## TaMoN [P4/nmm], (110) surface, 10.8 Å film
PBEsol results
γ_surf: 2.58 J m⁻²

## TiS [P6₃/mmc], (112̄0) surface, t_film = 14.4 Å
PBEsol results
γ_surf: 1.48 J m⁻²

## NiAs-type CoS [P6₃/mmc], (101̄0) surface, t_film = 11.4 Å
HISS results
remark: doubtful: it includes the strain energy of another functional's geometry
γ_surf: 0.60 J m⁻²

## ThCr2Si2-type Rh₂SrAs₂, (101) surface, t_film = 7.6 Å
HSE06 results
remark: doubtful: it includes the strain energy of another functional's geometry
γ_surf: 0.75 J m⁻²